Computed values

Pt5CuIn4 (Pmm2)
functional: BEEF-vdW
net moment: 0.00 μB/atom

Ra2SiO4 (C2/m)
functional: r²SCAN
remark: the crystal is unstable
energy to give off solid SiO2: 1.51 eV per formula unit of SiO₂

K3Cu2Cl9 (C2/c)
functional: r²SCAN
shear modulus: 5 GPa
Young's modulus: 13 GPa

Al2B (P-3m1)
functional: r²SCAN
density: 2.87 g/cm³
energy above competing phases: 28 meV/atom
cohesive energy: 4.46 eV/atom
states at Fermi level: 0.25 per eV per atom

ZrTiCr2Ge2 (P4/nmm)
functional: r²SCAN
energy of formation: -0.51 eV/atom

SrFeSi2O6 (P-1)
functional: r2SCAN+U
energy of formation: -2.89 eV/atom

Cs2SrCdI6 (I4/m)
functional: HSE06
theoretical band gap: 3.38 eV

Hf3Cr3Si3H2 (Pmmn), (011) facet
functional: r²SCAN
surface energy: 1.76 J/m2

TlSbS2 (R-3m)
functional: r2SCAN+rVV10
theoretical band gap: 0.20 eV
lab value: TlSbS2 (P-1): band gap 1.67 eV (direct)

Cd4TeSe3 (Pmm2)
functional: r2SCAN+rVV10
bulk modulus: 51 GPa

K3NaAg4(NO3)4F4 (P1), (100) facet
functional: r²SCAN
surface energy: 0.28 J/m2

CeCoInCl6 (Pc)
functional: r2SCAN+U
energy of formation: -1.68 eV/atom

InGaS (P-3m1)
functional: r2SCAN+rVV10
energy of formation: -0.37 eV/atom

CoAlBO4 (Pnma)
functional: r2SCAN+U
largest atomic moment: 2.61 μB
magnetisation: 0.00 T
lead of parallel spins over the best other order: -2 meV per magnetic atom

CuSc3O6 (Pbam)
functional: r²SCAN
net moment: 0.00 μB/atom

BaScInTe4 (I-4)
functional: r2SCAN+rVV10
net moment: 0.00 μB/atom